When K$_4$AsP$_3$H$_4$ (#1) is calculated with GGA-PBEsol, the conduction-band effective mass is 0.47 mₑ.
When RbNbI$_6$ (#148) is calculated with TASK (remark: doubtful), the conduction-band effective mass is 1.30 mₑ.
When MgCd$_3$Zn$_2$Se$_6$ (#8) is calculated with r²SCAN, the conduction-band effective mass is 0.13 mₑ.
When Sr2Ag2ZrS5 (C2/m) is calculated with HISS, the conduction-band effective mass is 0.50 mₑ.
We ran r2SCAN+D4 on MgAg$_2$SiTe$_4$ (#121) and found that its conduction-band effective mass is 0.15 mₑ.
When ZnCd$_7$SeTe$_7$ (#25) is calculated with r²SCAN, the conduction-band effective mass is 0.09 mₑ.
We ran OFR2 on indium monosulfide (InS) (#166) and found that its conduction-band effective mass is 0.18 mₑ. In the lab, InS (orthorhombic, Pnnm) shows an electron mass of 0.4 m_e.
We ran r²SCAN on LaYCu$_2$O$_4$ (#164) and found that its conduction-band effective mass is 0.86 mₑ.
We ran r²SCAN on 9R-barium germanate (#166) and found that its conduction-band effective mass is 0.34 mₑ.
When Na$_2$AgCl$_3$ (#71) is calculated with GGA-PBEsol, the conduction-band effective mass is 0.37 mₑ.
When SrMgO$_2$ (#152) is calculated with mBEEF, the conduction-band effective mass is 0.43 mₑ.
When K$_4$Si$_2$As$_3$P (#8) is calculated with r²SCAN, the conduction-band effective mass is 0.80 mₑ.
When Te$_2$SeO$_7$ (#31) is calculated with PBEsol+D3, the conduction-band effective mass is 1.31 mₑ.
We ran r²SCAN on Sr2ZnSeO6 (Fm-3m) and found that its conduction-band effective mass is 0.22 mₑ.
When BSi$_2$P (#122) is calculated with M06-SX, the conduction-band effective mass is 0.27 mₑ.
We ran EV93 on Yb6O6Se2S (P-31m) and found that its conduction-band effective mass is 0.59 mₑ.
When MnPdPtO$_6$ (#149) is calculated with TASK, the conduction-band effective mass is 1.21 mₑ.
We ran r²SCAN on Mg2Ge2PAs3 (C2) and found that its conduction-band effective mass is 0.13 mₑ.
We ran HSE on Sn$_3$Cl$_8$ (#14) and found that its conduction-band effective mass is 2.14 mₑ.
When Ga$_2$Al$_2$B$_2$As$_5$P (#5) is calculated with GGA-PBEsol (remark: doubtful: it relaxed to a cell whose proportions differ from the given one's by over 8%), the conduction-band effective mass is 0.32 mₑ.
When a 2D slab of HfSSe (#12) (2 layers) is calculated with LDA, the conduction-band effective mass is 0.35 mₑ.
When YTlSeTe (#187) is calculated with r²SCAN (remark: doubtful), the conduction-band effective mass is 0.42 mₑ.
When BeTlSbCl$_6$ (#143) is calculated with rVV10, the conduction-band effective mass is 1.29 mₑ.
We ran r2SCAN+rVV10 on Sr2AlBiO6 (I4/m) and found that its conduction-band effective mass is 0.38 mₑ.